Computed values

tetragonal Ti4Mn3Fe [P4/mmm], (100)-plane biaxial strain: +2% by PBEsol -> calculated energy gap 0.0 eV
monoclinic C4H6N6O3 [C2/c] by PBEsol+D3(BJ) -> calculated energy gap 2.2 eV
rhombohedral Ga3AlBSb5 [R3m], (0001)-plane biaxial strain: +3% by LDA -> calculated energy gap 0.0 eV
GaAlSe2 [I4/mcm], +1% biaxial strain in the (001) plane by SCAN+rVV10 -> calculated energy gap 0.3 eV
cubic Ag4ZnCdO8 [F-43m], fixed Cu4ZnCdO8 cell by rSCAN (remark: doubtful: the cells may be in different spin or electronic states, so their differences needn't come from the stated change) -> calculated energy gap 0.0 eV
CuCo2GaTe4 [I-42m] by HSE06 (remark: not the ground state; doubtful) -> calculated energy gap 0.0 eV
orthorhombic K2PdF3Cl [Amm2] by HSE06 -> calculated energy gap 3.4 eV
tetragonal Mg2GdPd [I4/mmm] by PBEsol -> calculated energy gap 0.0 eV
orthorhombic Sc2MnCuGe4 [Amm2] by v2-sregTM -> calculated energy gap 0.0 eV
orthorhombic TiMnIr [Imma] by r2SCAN -> calculated energy gap 0.0 eV
orthorhombic Cu2HgSiO4 [Pmn2_1], uniaxial ε_[010] = -2.25%, ε_⊥ = 0 by HSE06 -> calculated energy gap 0.2 eV
Al2TeS [P4/mmm] by HSE06 -> calculated energy gap 0.0 eV
trigonal Cd3HgS3Te [P3m1], under 4 GPa by TASK -> calculated energy gap 0.4 eV
W2Mo [Cmcm] by BLYP -> calculated energy gap 0.0 eV
tetragonal FrCsPtH2 [P4/nmm] by DD-r2SCANH -> calculated energy gap 2.7 eV
Au2Nb2SeS5 [Cm] by PBEsol -> calculated energy gap 0.0 eV
CrIrCoSn [F-43m] by PBEsol+DMFT -> calculated energy gap 0.0 eV
Fe6Al5Ge [Cmmm] by SOGGA -> calculated energy gap 0.0 eV
rhombohedral SnCd4SSe4 [R3m] by r2SCAN+rVV10 -> calculated energy gap 0.0 eV
In2ScAlO6 [C2/m] by PBEsol -> calculated energy gap 1.6 eV
WTaS4 [P-6m2] by TASK -> calculated energy gap 0.0 eV
monoclinic silver gallium selenide [Cm] by HLE17 -> calculated energy gap 0.0 eV [experiment: AgGaSe2 (chalcopyrite, I-42d): band gap = 1.85 eV]
cubic CdVF6 [Fm-3m], spin-paired calculation by MGGAC -> calculated energy gap 0.0 eV
triclinic C17H15NO4 [P1], (001)-plane biaxial strain: +1% by B3LYP -> calculated energy gap 3.7 eV